Zr3Cu5 (space group Cmcm) by DFT (r2SCAN) => formation energy from the elements -0.10 eV/atom
cobalt(II) sulfide (CoS) (space group R3m, #160), no spin by r2SCAN+rVV10 => formation energy from the elements -0.39 eV/atom [observed: CoS (P63/mmc): formation enthalpy = -20.2 kcal/mol (298 K)]
Mn3Ni2Be20Al5 (space group Imm2, #44) by DFT (r2SCAN) => formation energy from the elements -0.25 eV/atom
MgZn2Be2Te5 (space group P-4m2, #115) by r2SCAN+rVV10 => formation energy from the elements -0.57 eV/atom
Sc(AsF6)F2 (space group Pnma, #62) by r2SCAN+rVV10 => formation energy from the elements -3.06 eV/atom
CuNiGa2S4 (space group Pc, #7) by r2SCAN+rVV10 => formation energy from the elements -0.56 eV/atom
LaCuSiTe4 (space group P32, #145) by r2SCAN+rVV10 => formation energy from the elements -0.69 eV/atom
W2RuC (space group Amm2, #38) by DFT (r2SCAN) => formation energy from the elements 0.02 eV/atom
Th3SbAs3 (space group P213, #198) by r2SCAN+rVV10 => formation energy from the elements -1.41 eV/atom
NbO(SeO3)F (space group P1) by r2SCAN+rVV10 => formation energy from the elements -2.11 eV/atom
Mn3Ni (space group P4/mmm, #123) by DFT (r2SCAN) => formation energy from the elements -0.14 eV/atom
BaMn4F11 (space group P21, #4) by DFT (r2SCAN) => formation energy from the elements -3.13 eV/atom